Computed values

- interstitial F at the (011) twin boundary of C54-TiSi2, solute density 0.88 per nm², axis labels chosen so that a < b < c: DFT (PBEsol) (remark: not checked against measurements) segregation energy from the same sort of site in bulk TiSi2 (negative if bound) (most stable site) -1.21 eV